Calculated properties

Within GGA-PBEsol, t-phase HfO₂ (P42/nmc) with 12.5% Al (cation-site basis) and 3.12% compensating O vacancies (O-site basis) (in-plane cell vectors of the polar phase's (001) plane scaled by 0% biaxial strain, own orientation of lowest energy, one special quasi-random Hf₂₈Al₄O₆₂ cell) (remark: the same calculation in r2SCAN+rVV10 missed its lab check; the tetragonal cell is distorted, and is tetragonal only on average; functionals disagree widely) is found to have a mean static permittivity (at fixed strain) of 25.6, a static permittivity normal to the film (at fixed strain, with its fourfold axis in the film's plane) of 26.5, a lowest principal static permittivity (at fixed strain) of 19.5, a middle principal static permittivity (at fixed strain) of 26.1 and a highest principal static permittivity (at fixed strain) of 31.3.
t-phase Hf₀.₅Zr₀.₅O₂ (P42/nmc) with 6.25% Y (cation-site basis) and 1.56% compensating O vacancies (O-site basis) (in-plane cell vectors of the polar phase's (001) plane scaled by -3% biaxial strain, own orientation of lowest energy, one special quasi-random Hf₁₅Zr₁₅Y₂O₆₃ cell) was studied in DFT-LDA (remark: the same calculation in r2SCAN+rVV10 missed its lab check), where its mean static permittivity (at fixed strain) equals 33.4, its static permittivity normal to the film (at fixed strain, with its fourfold axis along the film's normal) equals 20.9, its lowest principal static permittivity (at fixed strain) equals 20.9, its middle principal static permittivity (at fixed strain) equals 36.8 and its highest principal static permittivity (at fixed strain) equals 42.5.
Within GGA-PBEsol, Sc-substituted polar orthorhombic Hf₀.₅Zr₀.₅O₂ with Sc on 6.25% of cation sites and 1.56% of the O sites vacant to compensate it ((111) film, in-plane biaxial strain -1%, a single quasi-random Hf₁₅Zr₁₅Sc₂O₆₃ configuration) (remark: not checked against measurements) is found to have a mean static permittivity (at fixed strain) of 23.2, a static permittivity normal to the film (at fixed strain) of 23.6, a mean optical permittivity of 5.28, a static permittivity along the long axis a (at fixed strain) of 20.4, a static permittivity along b (at fixed strain) of 24.8 and a static permittivity along the polar axis c (at fixed strain) of 24.5.
polar Pca2₁ orthorhombic Hf₀.₅Zr₀.₅O₂ ((111) film, in-plane biaxial strain -2%, a single quasi-random Hf₁₆Zr₁₆O₆₄ configuration) was studied in r²SCAN (remark: not checked against measurements), where its mean static permittivity (at fixed strain) equals 22.4, its static permittivity normal to the film (at fixed strain) equals 23.8, its mean optical permittivity equals 4.89, its static permittivity along the long axis a (at fixed strain) equals 19.5, its static permittivity along b (at fixed strain) equals 24.0 and its static permittivity along the polar axis c (at fixed strain) equals 23.6.
rutile-type TiO₂ with 1 substitutional Mg on the Ti sublattice and 1 vacancy on the O sublattice per 8-formula-unit cell ((101) film with in-plane lattice fixed to MoO₂, most favorable arrangement found, P1 symmetry, in the ideal rutile frame, one domain, fixed-cell response at 0 K) was studied in GGA-PBEsol (remark: the same calculation in r2SCAN+rVV10 missed its lab check; for one orientation of the dopants; the cell is polar, so this may be a frozen ferroelectric's response; undoped rutile TiO2 comes out much too soft), where its mean static permittivity equals 116, its static permittivity normal to the film equals 106, its static permittivity along a equals 95.6, its static permittivity along b equals 72.1 and its static permittivity along c equals 180.
Within GGA-PBEsol, t-phase Hf₀.₇₅Zr₀.₂₅O₂ (P42/nmc) with 6.25% Sr (cation-site basis) and 3.12% compensating O vacancies (O-site basis) (zero stress, one Hf₂₃Zr₇Sr₂O₆₂ special quasirandom structure (SQS)) (remark: the same calculation in r2SCAN+rVV10 missed its lab check; the tetragonal cell is distorted, and is tetragonal only on average; linear only in small fields) is found to have a mean static permittivity (at fixed strain) of 31.5, a lowest principal static permittivity (at fixed strain) of 27.3, a middle principal static permittivity (at fixed strain) of 29.2 and a highest principal static permittivity (at fixed strain) of 37.8.
Within r²SCAN+rVV10, Ca-substituted polar orthorhombic Hf₀.₅Zr₀.₅O₂ with Ca on 3.12% of cation sites and 1.56% of the O sites vacant to compensate it ((111) film, in-plane biaxial strain 0%, a single quasi-random Zr₁₆Hf₁₅CaO₆₃ configuration) (remark: not checked against measurements) is found to have a mean static permittivity (at fixed strain) of 23.1, a static permittivity normal to the film (at fixed strain) of 23.4, a mean optical permittivity of 4.83, a static permittivity along the long axis a (at fixed strain) of 20.0, a static permittivity along b (at fixed strain) of 24.4 and a static permittivity along the polar axis c (at fixed strain) of 24.8.
Within r²SCAN, Sc/Ta co-doped tetragonal ZrO₂ (P42/nmc) with 6.25% Sc and 6.25% Ta on the cation sites (zero stress, one Zr₂₈Sc₂Ta₂O₆₄ special quasirandom structure (SQS)) (remark: the same calculation in r2SCAN+rVV10 missed its lab check) is found to have a mean static permittivity (at fixed strain) of 60.5, a lowest principal static permittivity (at fixed strain) of 18.5, a middle principal static permittivity (at fixed strain) of 77.3 and a highest principal static permittivity (at fixed strain) of 85.8.
Within DFT-LDA, HfO₂:Si (Pca2₁, Si on 6.25% of cation sites) ((111) film, in-plane biaxial strain -2%, a single quasi-random Hf₃₀Si₂O₆₄ configuration) (remark: not checked against measurements) is found to have a mean static permittivity (at fixed strain) of 23.0, a static permittivity normal to the film (at fixed strain) of 24.9, a mean optical permittivity of 5.07, a static permittivity along the long axis a (at fixed strain) of 18.1, a static permittivity along b (at fixed strain) of 24.1 and a static permittivity along the polar axis c (at fixed strain) of 26.7.
Within DFT-LDA, perovskite (BaTiO₃)_8 containing 1 Ti-site Ga and 1 O-site F (lowest-energy config. found, zero-stress cell, s.g. Cm, pc axes a ≤ b ≤ c, monodomain, const. strain, 0 K) (remark: the same calculation in r2SCAN+rVV10 missed its lab check; a very soft mode makes the permittivity uncertain along one axis; functionals disagree over twofold along one direction; the cell is polar, so this may be a frozen ferroelectric's response) is found to have a mean static permittivity of 302, a static permittivity along a of 435, a static permittivity along b of 435 and a static permittivity along c of 36.0.
Within r²SCAN+rVV10, P42/nmc tetragonal HfO₂:(La,F), La on 3.12% of cation sites, F on 1.56% of anion sites (zero stress, one Hf₃₁LaO₆₃F special quasirandom structure (SQS)) (remark: this method missed its lab check; the tetragonal cell is distorted, and is tetragonal only on average) is found to have a mean static permittivity (at fixed strain) of 50.1, a lowest principal static permittivity (at fixed strain) of 18.6, a middle principal static permittivity (at fixed strain) of 52.3 and a highest principal static permittivity (at fixed strain) of 79.3.
Within DFT-LDA, Hf₀.₅Zr₀.₅O₂ in the tetragonal P42/nmc phase with 12.5% silicon substitution on the cation sublattice (zero stress, one Hf₁₄Zr₁₄Si₄O₆₄ special quasirandom structure (SQS)) (remark: the same calculation in r2SCAN+rVV10 missed its lab check; the tetragonal cell is distorted, and is tetragonal only on average; the cell is held, and may deform if free) is found to have a mean static permittivity (at fixed strain) of 27.7, a lowest principal static permittivity (at fixed strain) of 19.8, a middle principal static permittivity (at fixed strain) of 30.9 and a highest principal static permittivity (at fixed strain) of 32.6.
tetragonal (P42/nmc) Hf0.5Zr0.5O2 with Al on 6.25% of the cation sites, compensating vacancies on 1.56% of the O sites and uncompensated vacancies on 3.12% of the O sites (stress-free, one quasi-random Hf15Zr15Al2O61 cell) was studied in r²SCAN (remark: the same calculation in r2SCAN+rVV10 missed its lab check; the tetragonal cell is distorted, and is tetragonal only on average; the cell is held, and may deform if free; functionals disagree widely; the atoms moved further after the cell was relaxed, which leaves some stress), where its mean static permittivity (at fixed strain) equals 53.1, its lowest principal static permittivity (at fixed strain) equals 19.1, its middle principal static permittivity (at fixed strain) equals 62.8 and its highest principal static permittivity (at fixed strain) equals 77.3.
Within DFT-LDA, tetragonal (P42/nmc) ZrO2 with Sr on 6.25% of the cation sites and compensating vacancies on 3.12% of the O sites, with the dopants filling adjacent cation planes in turn, normal to the polar phase's c axis (stress-free, Zr30Sr2O62 cell) (remark: the same calculation in r2SCAN+rVV10 missed its lab check; the tetragonal cell is distorted, and is tetragonal only on average) is found to have a mean static permittivity (at fixed strain) of 30.4, a lowest principal static permittivity (at fixed strain) of 27.8, a middle principal static permittivity (at fixed strain) of 30.3 and a highest principal static permittivity (at fixed strain) of 33.2.
Ni-substituted m-phase HfO₂ (P21/c) with a Ni cation fraction of 9.38% and a compensating O-vacancy fraction of 4.69% (zero stress, one Hf₂₉Ni₃O₆₁ special quasirandom structure (SQS)) was studied in r²SCAN (remark: an electronic state is unsure), where its mean static permittivity (at fixed strain) equals 16.8, its lowest principal static permittivity (at fixed strain) equals 14.7, its middle principal static permittivity (at fixed strain) equals 17.5 and its highest principal static permittivity (at fixed strain) equals 18.1.
a rock-salt MgO supercell with 4 of its 16 Mg atoms replaced by Be (one quasi-random cell, (111) film at -1% biaxial strain, space group P1, pseudocubic axes a ≤ b ≤ c, single domain at 0 K and fixed strain) was studied in GGA-PBEsol (remark: the same calculation in r2SCAN+rVV10 missed its lab check; for one orientation of the dopants; r2SCAN+rVV10 misses the rise in permittivity seen in real (Be,Mg)O films), where its mean static permittivity equals 10.1, its static permittivity normal to the film equals 9.42, its static permittivity along a equals 9.62, its static permittivity along b equals 10.2 and its static permittivity along c equals 10.5.
Within DFT-LDA, t-phase ZrO₂ (P42/nmc) with 6.25% Ga (cation-site basis) and 1.56% compensating O vacancies (O-site basis) (in-plane cell vectors of the polar phase's (111) plane scaled by +2% biaxial strain, own orientation of lowest energy, one special quasi-random Zr₃₀Ga₂O₆₃ cell) (remark: the same calculation in r2SCAN+rVV10 missed its lab check; the tetragonal cell is distorted, and is tetragonal only on average; linear only in small fields) is found to have a mean static permittivity (at fixed strain) of 42.4, a static permittivity normal to the film (at fixed strain, with its fourfold axis at about 55° to the film's normal) of 33.1, a lowest principal static permittivity (at fixed strain) of 21.1, a middle principal static permittivity (at fixed strain) of 45.7 and a highest principal static permittivity (at fixed strain) of 60.3.
Within HSE, Al/W co-doped tetragonal ZrO₂ (P42/nmc) with 6.25% Al and 3.12% W on the cation sites (zero stress, one Zr₂₉Al₂WO₆₄ special quasirandom structure (SQS)) (remark: the same calculation in r2SCAN+rVV10 missed its lab check; the tetragonal cell is distorted, and is tetragonal only on average) is found to have a mean static permittivity (at fixed strain) of 29.9, a lowest principal static permittivity (at fixed strain) of 18.2, a middle principal static permittivity (at fixed strain) of 33.3 and a highest principal static permittivity (at fixed strain) of 38.3.
Within r²SCAN+rVV10 with PBEsol's Born charges and ε∞, Zr-doped SrTiO₃ perovskite (3 Zr replacing Ti per 8 f.u.) (single SQS cell clamped at its stress-free shape and volume, P1 space group, pseudocubic setting with a ≤ b ≤ c, one domain, T = 0 K) (remark: this method missed its lab check; the cell is polar, so this may be a frozen ferroelectric's response; omits the quantum motion that keeps real SrTiO3 non-polar) is found to have a mean static permittivity of 67.9, a static permittivity along a of 72.5, a static permittivity along b of 73.0 and a static permittivity along c of 58.2.
Sr-substituted m-phase Hf₀.₅Zr₀.₅O₂ (P21/c) with a Sr cation fraction of 3.12% and a compensating O-vacancy fraction of 1.56% (in-plane cell vectors of the polar phase's (001) plane scaled by 0% biaxial strain, own orientation of lowest energy, one special quasi-random Zr₁₆Hf₁₅SrO₆₃ cell) was studied in GGA-PBEsol (remark: not checked against measurements), where its mean static permittivity (at fixed strain) equals 19.5, its static permittivity normal to the film (at fixed strain, with its long axis along the film's normal and its twofold axis in the film's plane) equals 16.4, its mean optical permittivity equals 5.10, its lowest principal static permittivity (at fixed strain) equals 16.1, its middle principal static permittivity (at fixed strain) equals 21.0 and its highest principal static permittivity (at fixed strain) equals 21.5.
Within GGA-PBEsol, polar orthorhombic (Pca21) Hf0.5Zr0.5O2 with V on 12.5% of the cation sites and compensating vacancies on 3.12% of the cation sites (stress-free, one quasi-random Zr14Hf13V4O64 cell) (remark: linear only in small fields) is found to have a mean static permittivity (at fixed strain) of 34.4, a static permittivity along the long axis a (at fixed strain) of 27.5, a static permittivity along b (at fixed strain) of 31.2 and a static permittivity along the polar axis c (at fixed strain) of 44.5.
tetragonal (P42/nmc) ZrO2 with C on 3.12% of the cation sites (stress-free, one quasi-random Zr31CO64 cell) was studied in HSE (remark: the same calculation in r2SCAN+rVV10 missed its lab check; the tetragonal cell is distorted, and is tetragonal only on average; the cell is held, and may deform if free), where its mean static permittivity (at fixed strain) equals 33.6, its lowest principal static permittivity (at fixed strain) equals 19.8, its middle principal static permittivity (at fixed strain) equals 37.6 and its highest principal static permittivity (at fixed strain) equals 43.3.
Al,Sc-codoped polar orthorhombic (Pca2_1) ZrO₂ with Al on 6.25% and Sc on 6.25% of the cation sites and compensating vacancies on 3.12% of the O sites (zero stress, one Zr₂₈Al₂Sc₂O₆₂ special quasirandom structure (SQS)) was studied in GGA-PBEsol (remark: a more distorted form of the stress-free polar phase is lower; linear only in small fields), where its mean static permittivity (at fixed strain) equals 31.0, its static permittivity along the long axis a (at fixed strain) equals 21.7, its static permittivity along b (at fixed strain) equals 28.9 and its static permittivity along the polar axis c (at fixed strain) equals 42.3.
Al-substituted m-phase Hf₀.₅Zr₀.₅O₂ (P21/c) with an Al cation fraction of 6.25% and a compensating O-vacancy fraction of 1.56% (in-plane cell vectors of the polar phase's (111) plane scaled by +2% biaxial strain, own orientation of lowest energy, one special quasi-random Hf₁₅Zr₁₅Al₂O₆₃ cell) was studied in GGA-PBEsol (remark: not checked against measurements), where its mean static permittivity (at fixed strain) equals 21.0, its static permittivity normal to the film (at fixed strain, with its long axis at about 55° to the film's normal, its twofold axis at about 55° to the film's normal and the normal within its obtuse angle) equals 20.4, its mean optical permittivity equals 5.18, its lowest principal static permittivity (at fixed strain) equals 17.4, its middle principal static permittivity (at fixed strain) equals 21.5 and its highest principal static permittivity (at fixed strain) equals 24.2.
Within GGA-PBEsol, t-phase HfO₂ (P42/nmc) with 12.5% Sm (cation-site basis) and 3.12% compensating O vacancies (O-site basis) (zero stress, one Hf₂₈Sm₄O₆₂ special quasirandom structure (SQS)) (remark: the same calculation in r2SCAN+rVV10 missed its lab check; the tetragonal cell is distorted, and is tetragonal only on average; nearer to cubic than to tetragonal) is found to have a mean static permittivity (at fixed strain) of 33.7, a lowest principal static permittivity (at fixed strain) of 26.3, a middle principal static permittivity (at fixed strain) of 31.3 and a highest principal static permittivity (at fixed strain) of 43.5.
Within r²SCAN+rVV10, Sc-substituted m-phase Hf₀.₅Zr₀.₅O₂ (P21/c) with a Sc cation fraction of 12.5% and a compensating O-vacancy fraction of 3.12% (in-plane cell vectors of the polar phase's (001) plane scaled by -2% biaxial strain, own orientation of lowest energy, one special quasi-random Hf₁₄Zr₁₄Sc₄O₆₂ cell) (remark: not checked against measurements) is found to have a mean static permittivity (at fixed strain) of 16.9, a static permittivity normal to the film (at fixed strain, with its long axis along the film's normal and its twofold axis in the film's plane) of 15.3, a mean optical permittivity of 4.67, a lowest principal static permittivity (at fixed strain) of 14.9, a middle principal static permittivity (at fixed strain) of 17.8 and a highest principal static permittivity (at fixed strain) of 18.2.
TiO₂ (anatase, 8 f.u.) with Ga on 2 of the Ti sites and 2 Li in interstitial positions (most stable ordering identified (P1̄), optimized at zero stress, undistorted anatase axes labeled so that a ≤ b, single-domain state at 0 K and fixed strain) was studied in DFT-LDA (remark: the same calculation in r2SCAN+rVV10 missed its lab check), where its mean static permittivity equals 42.9, its static permittivity along a equals 63.0, its static permittivity along b equals 41.9 and its static permittivity along c equals 23.8.
Within HSE, the tetragonal P42/nmc phase of ZrO₂ with V substituting on 12.5% of the cation sublattice, charge-balanced by vacancies on 3.12% of the cation sites (zero stress, one Zr₂₇V₄O₆₄ special quasirandom structure (SQS)) (remark: the same calculation in r2SCAN+rVV10 missed its lab check; the tetragonal cell is distorted, and is tetragonal only on average) is found to have a mean static permittivity (at fixed strain) of 30.8, a lowest principal static permittivity (at fixed strain) of 21.6, a middle principal static permittivity (at fixed strain) of 32.5 and a highest principal static permittivity (at fixed strain) of 38.4.
Hf₀.₅Zr₀.₅O₂ in the tetragonal P42/nmc phase with 6.25% germanium substitution on the cation sublattice (in-plane cell vectors of the polar phase's (001) plane scaled by +1% biaxial strain, own orientation of lowest energy, one special quasi-random Hf₁₅Zr₁₅Ge₂O₆₄ cell) was studied in DFT-LDA (remark: the same calculation in r2SCAN+rVV10 missed its lab check; the tetragonal cell is distorted, and is tetragonal only on average), where its mean static permittivity (at fixed strain) equals 30.8, its static permittivity normal to the film (at fixed strain, with its fourfold axis in the film's plane) equals 36.3, its lowest principal static permittivity (at fixed strain) equals 19.5, its middle principal static permittivity (at fixed strain) equals 31.6 and its highest principal static permittivity (at fixed strain) equals 41.4.
P42/nmc HfO₂ with 12.5 cation% Si layered plane by plane into adjacent cation planes normal to the polar phase's c-axis (Hf₂₈Si₄O₆₄ cell at its equilibrium lattice parameters) was studied in HSE (remark: the same calculation in r2SCAN+rVV10 missed its lab check; the tetragonal cell is distorted, and is tetragonal only on average), where its mean static permittivity (at fixed strain) equals 25.8, its lowest principal static permittivity (at fixed strain) equals 17.6, its middle principal static permittivity (at fixed strain) equals 29.5 and its highest principal static permittivity (at fixed strain) equals 30.5.
Within GGA-PBEsol, tetragonal (P42/nmc) ZrO2 with Sm on 12.5% of the cation sites and compensating vacancies on 3.12% of the O sites (stress-free, one quasi-random Zr28Sm4O62 cell) (remark: the same calculation in r2SCAN+rVV10 missed its lab check; the tetragonal cell is distorted, and is tetragonal only on average; the cell is held, and may deform if free) is found to have a mean static permittivity (at fixed strain) of 38.0, a lowest principal static permittivity (at fixed strain) of 31.5, a middle principal static permittivity (at fixed strain) of 35.7 and a highest principal static permittivity (at fixed strain) of 46.8.
Within DFT-LDA, rutile TiO2 with 1 Ge for Ti in 8 formula units ((101) film clamped to the lattice of SnO2, space group P1, the ideal rutile cell's axes, single domain at 0 K and fixed strain) (remark: the same calculation in r2SCAN+rVV10 missed its lab check; the cell is polar, so this may be a frozen ferroelectric's response; undoped rutile TiO2 comes out much too soft) is found to have a mean static permittivity of 68.2, a static permittivity normal to the film of 71.2, a static permittivity along a of 59.1, a static permittivity along b of 65.2 and a static permittivity along c of 80.1.